First-principles data

Q: What does ωB97M-V//ωB97X-D3(BJ) give for the CF3⁻ + TaCl4 fragmentation channel of gas-phase Ta(CF3)Cl4⁻ (remark: not checked against measurements)?
A: The dissociation energy (T = 0 K) is 3.19 eV.

Q: What does ωB97M-V//ωB97X-D3(BJ) give for the gas-phase dissociation AsH2(NEtMe)⁺ → AsH2 + NEtMe⁺ (rearranged) (remark: not checked against measurements; the ion is at best metastable)?
A: The dissociation energy (T = 0 K) is -0.26 eV.